First-principles data

compound; system; functional; remark; dissociation energy at 0 K [eV]
the gas-phase dissociation Ni(CO)2(thf) → Ni(CO)(thf) + CO; thf: tetrahydrofuran; r²SCAN-D4//ωB97X-D3(BJ); not checked against measurements; 1.71